{"formula": "bare Ru(0001)", "case": "reaction RuCpEt(CO)2 → Ru(C5H5)Et(CO)* + CO* (RuCpEt(CO)2 = dicarbonyl(cyclopentadienyl)(ethyl)ruthenium), 1.01 nm² cell, gas at 10 Pa", "xc": "transition-state theory on rev-vdW-DF2//r2SCAN+rVV10", "remark": "this method missed its lab check on sticking probabilities", "log10 of the surface reaction rate constant relative to the adsorbed state, k in s⁻¹, T = 250 °C": 12.5}
{"formula": "amorphous In-Zn-O with In:Zn = 1:2", "case": "O atom (bonded to 1 In and 3 Zn; 2.76 Å from the defect) at an O vacancy holding one H (charge +1; as H on metal; the missing O was bonded to 1 In and 3 Zn; nearest metals Zn at 1.6 Å, Zn at 2.3 Å, In at 2.3 Å, Zn at 2.9 Å and Zn at 3.6 Å)", "xc": "DFT (r2SCAN)", "remark": "not checked against measurements; a learned potential made the glass; includes a lasting rearrangement of the glass; without the cell's charged background, about 0.2 eV higher per unit of positive charge; with the core hole its sign may differ", "O 1s binding energy shift in the initial-state approximation, relative to the O mean in the pristine film [eV]": 0.08, "initial-state O 1s core-level shift (CLS) from the same atom's binding energy in the pristine structure [eV]": 0.03}
{"formula": "the Rh vacancy on Al-terminated CsCl-type RhAl(210)", "case": "ideal cut, lowest-energy termination", "xc": "r2SCAN + transition-state theory with r2SCAN vibrations", "remark": "this method missed its lab check on pure metals' adatoms", "log10 of the single-defect diffusivity in the [001] direction in cm² s⁻¹ at 300 °C": -19.1, "log10 of the surface-layer thickness–diffusivity product for mass transport (δD, cm^3 s^-1), 100 °C, along [001], at exact stoichiometry": -49.1, "log10 of the surface-layer thickness–diffusivity product for mass transport (δD, cm^3 s^-1), 300 °C, along [001], at exact stoichiometry": -35.1, "log10 of the surface-layer thickness–diffusivity product for mass transport (δD, cm^3 s^-1), 400 °C, along [001], at exact stoichiometry": -31.2}
{"formula": "the reaction SiHOCH(CH2N(CH3)2)(CH3)* → dmap* + SiH* on Ni/Si-terminated NiSi(010) (axes b < a < c)", "case": "dmap: 1-dimethylamino-2-propoxide", "xc": "harmonic transition-state theory on optB88-vdW//rev-vdW-DF2", "remark": "the same calculation in rev-vdW-DF2 missed its lab check on barriers", "base-10 logarithm of the forward reaction rate constant in s⁻¹ at 200 °C": 11.4, "base-10 logarithm of the forward reaction rate constant in s⁻¹ at 300 °C": 11.6, "base-10 logarithm of the forward reaction rate constant in s⁻¹ at 400 °C": 11.7, "log10 of the site-normalized backward rate constant in s⁻¹ at unit coverages, 300 °C": 7.9}
{"formula": "first-order saddle point on the gas-phase protolysis pathway from Ga(CH3)3 + H2O2 to Ga(CH3)2(OOH) + CH4", "case": "reaction path with spin multiplicity 1", "xc": "ωB97X-D3(BJ)", "interatomic distance R(Ga-C) of the cleaving bond [Å]": 2.20, "bond order (Mayer) of the Ga–C bond undergoing cleavage": 0.58, "interatomic distance R(H-O) of the cleaving bond [Å]": 1.22, "bond order (Mayer) of the H–O bond undergoing cleavage": 0.46, "length of the forming Ga–O bond [Å]": 2.07, "MBO(Ga···O) for the bond being formed": 0.44}
{"formula": "H/Si(001)-(2×1) (fully covered apart from the reacting sites)", "case": "band of the bend of SiH bonded to two Si (mixed with the bend of H bonded to two Si; the lower in wavenumber of 2 such; one mode per cell) at the reacting site after the step Cl* + H* → HCl(g) (with both atoms from the first of two neighbouring top atoms that aren't dimerised (SiH-Cl and SiH-H); each site atom also has an outer H), cell covering 2.4 square nanometres", "xc": "rev-vdW-DF2", "remark": "not checked against measurements; the product may have lower forms", "integrated IR absorption intensity per cell, polarised along the surface normal [km/mol]": 0.0}
{"formula": "pseudomorphic Re film on Pt(110)", "xc": "DFT (PBEsol)", "remark": "the same calculation in r2SCAN+rVV10 missed its lab check on wetting", "film growth energy per atom for ML 1 with unstrained bulk metal as the reference (negative sign = wetting) [eV]": 0.84, "energy change per atom on transferring metal from its unstrained bulk to monolayer 2 [eV]": 0.00, "energy change per atom on transferring metal from its unstrained bulk to monolayer 3 [eV]": -0.26, "Δγ for the first monolayer, bulk-metal reference [J/m²]": 1.24, "Eb(1 ML) = (E_slab + N E_atom − EML/slab)/N [eV]": 7.95, "burial energy per atom of the first monolayer, below the substrate's top layer [eV]": -1.03}
{"formula": "Hf0.5Zr0.5O2 in the polar orthorhombic Pca2_1 structure with Al replacing 12.5% and Si replacing 6.25% of the cations, charge-balanced by vacancies on 3.12% of the O sites", "case": "cell and ions relaxed to zero stress, single Hf13Zr13Al4Si2O62 SQS cell", "xc": "DFT (r2SCAN)", "remark": "not checked against measurements; the polar phase is strongly distorted", "a-axis lattice constant [Å]": 5.261, "lattice constant b [Å]": 4.985, "lattice constant c [Å]": 5.031}
{"formula": "3C-carborundum", "case": "Co_i diffusion, path: the lowest for long-range travel, charge 0", "xc": "DFT (r2SCAN)", "remark": "not checked against measurements", "migration energy Em at ΔV/V0 = -1.5% (hydrostatic) [eV]": 2.643, "migration energy Em at ΔV/V0 = +1.5% (hydrostatic) [eV]": 2.448, "migration energy at -2% biaxial strain in the (001) plane for the most favorable orientation [eV]": 2.654, "migration energy at +2% biaxial strain in the (001) plane for the most favorable orientation [eV]": 2.249, "Em under [110] uniaxial stress at -1% strain (most favourable orientation) [eV]": 2.522, "Em under [110] uniaxial stress at +1% strain (most favourable orientation) [eV]": 2.441}
{"formula": "Si3N4 (trisilicon tetranitride)", "sg": "P63/m", "case": "β-Si3N4 structure, (0001)[-12-10] shear, other stress components relaxed", "xc": "DFT (r2SCAN)", "remark": "not checked against measurements; the crystal gives way abruptly", "engineering shear strain at peak shear stress [%]": 28.9}
{"formula": "H-occupied O vacancy in amorphous Ga-Zn oxide with Ga:Zn = 5:1", "case": "q = -1, H–Ga = 1.63 Å, H–Zn = 2.20 Å, nearest O at 2.55 Å from H", "xc": "DFT (r2SCAN)", "remark": "a learned potential made the glass; this method's wavenumbers just missed their lab check", "ω_max of H (harmonic) [cm^-1]": 1643, "net Bader charge of H [e]": -0.47}
{"formula": "amorphous Ga-Zn-O with Ga:Zn = 1:1", "case": "Zn atom (bonded to 4 O; 2.45 Å from the defect) at interstitial H (charge +1; as a hydroxyl; nearest metals Zn at 2.4 Å, Zn at 2.4 Å, Zn at 2.5 Å, Ga at 2.6 Å and Ga at 2.7 Å)", "xc": "DFT (r2SCAN)", "remark": "such values missed their lab check; a learned potential made the glass; includes a lasting rearrangement of the glass", "⁶⁷Zn NQCC (C_Q) [MHz]": 15.1, "quadrupolar asymmetry": 0.76}
{"formula": "hydroxylated m-ZrO2(-111) surface (coverages in nm⁻²: terminal OH 2.3, bridging OH 2.3, H2O 2.3)", "case": "band of the free O-H stretch of hydrogen-bonded OH2 bonded to Zr (3 modes per cell), cell covering 1.3 square nanometres", "xc": "rev-vdW-DF2", "remark": "such values missed their lab check in r2SCAN+rVV10", "intensity-weighted average harmonic wavenumber [cm^-1]": 3596}
{"formula": "perovskite-type BaSnO3", "case": "(110)-oriented film under 0% biaxial strain, space group C2/m, pseudocubic setting with a ≤ b", "xc": "DFT (PBEsol)", "remark": "the same calculation in PBEsol on the r2SCAN+rVV10 structure missed its lab check; its symmetry isn't settled; the gap is narrow, which makes responses unsure", "optical dielectric constant along the a axis": 4.98, "ε∞ (E ∥ b)": 4.98, "c-axis electronic dielectric constant": 4.99}
{"formula": "reaction WBr5(g) → W(s) + 5/2 Br2(g)", "xc": "ωB97M(2) with measured sublimation enthalpies", "remark": "the same calculation in ωB97M-V missed its lab check", "enthalpy of reaction at 298 K [eV]": 3.44}
{"formula": "interstitial O2 in a-InGaZnO with In:Ga:Zn = 5:1:6", "case": "at the edge of a void, settling at charge 0 as a triplet O2 molecule attached by a 2.27 Å O–Zn bond, the remaining O having zero metal coordination", "xc": "DD-PBE0", "remark": "a learned potential made the glass; not checked against measurements, and a related check on crystals missed; one site in one model", "trap depth Ec − Et (0/2-) [eV]": 0.87, "trap depth Ec − Et (0/1-) [eV]": 1.02, "trap depth Ec − Et (1-/2-) [eV]": 0.72}
{"formula": "polar Pca2₁ phase of Hf0.5Zr0.5O2 with 6.25 cat.% Yb and compensating vacancies on 1.56% of O sites", "case": "cell and ions relaxed to zero stress, single Hf15Zr15Yb2O63 SQS cell", "xc": "hybrid DFT (HSE06)", "remark": "not checked against measurements", "Hill bulk modulus, BH [GPa]": 210, "Hill shear modulus, GH [GPa]": 105}
{"formula": "reaction RhCp(CO)2* → Rh(CO)2* + (Cp)* on Rh(111) precovered with 5.7 NH per nm²", "case": "1.57 nm² of surface per periodic cell", "xc": "rev-vdW-DF2", "remark": "this method missed its lab check on clean surfaces' barriers; the barrier may be too high, as the path starts above the reactants' lowest state; DFT didn't follow the whole path; the clean surface's value is doubtful; it binds differently on the clean surface", "transition-state destabilization relative to the clean surface, both energies referenced to the gas (positive = less stable) [eV]": 1.33}
{"formula": "cubic zinc-blende AlN with 20.8% of the cations substituted by B", "case": "cell and ions relaxed to zero stress, single Al38B10N48 SQS cell", "xc": "r2SCAN+rVV10", "mean net Bader charge of Al [e]": 2.49, "mean net Bader charge of B [e]": 2.18, "mean net Bader charge of N [e]": -2.43}
{"formula": "gaseous Nb(SH)2⁺", "case": "triplet, cation of: bis(sulfanyl)niobium", "xc": "PBE0-D3(BJ)//ωB97X-D3(BJ)", "remark": "the singlet is spin-contaminated, so the true gap is probably about twice this", "singlet–triplet splitting ΔEST (singlet minus triplet, no ZPE) [eV]": 0.28}
{"formula": "the reaction cyclo[CH2CH2CH2CH2CH2CH2]* → cyclo[CH2CH2CH2CH2CH2CH]* + H* on Co(0001)", "xc": "rev-vdW-DF2", "remark": "not checked against measurements", "energy change of the surface reaction, each species adsorbed on its own [eV]": 0.25}
{"formula": "OH-terminated amorphous SiO2 (4.1 OH nm⁻²)", "case": "reaction HCOOH → O2CH* + H* (by O-H scission, opening one of the surface's Si-O bonds), cell footprint 1.45 nm²", "xc": "rev-vdW-DF2//r2SCAN+rVV10", "remark": "r2SCAN+rVV10 missed its lab check on barriers; a lower path may exist; one patch of a glass that a learned potential made; the slab has a lower form", "activation barrier relative to the adsorbed state [eV]": 1.16, "saddle-point energy relative to the isolated reactants [eV]": 0.32}
{"formula": "H2O on fluorinated α-Al2O3(0001) with a terminal F coverage of 5.1 nm⁻² and a bridging F coverage of 5.1 nm⁻²", "case": "associative (non-dissociative) adsorption at 0.73 nm⁻²", "xc": "RPBE-D3//r2SCAN+rVV10", "remark": "not checked against measurements; a bond of the surface opens", "electronic adsorption energy ΔE_ads, exothermic negative [eV]": -1.08}
{"formula": "second transition state in the aqueous cleavage of the Si-Ge bond of Si(OSiH3)3-GeH3 (a cluster model of SiGe under its native oxide) by HF", "case": "3 further explicit waters, etchant at 1 mol/L, associative path; at this point: Si-Ge breaks", "xc": "B3LYP-D4/C-PCM", "distance between the central Si and the leaving Ge [Å]": 2.935, "magnitude of the unstable-mode frequency [cm^-1]": 89}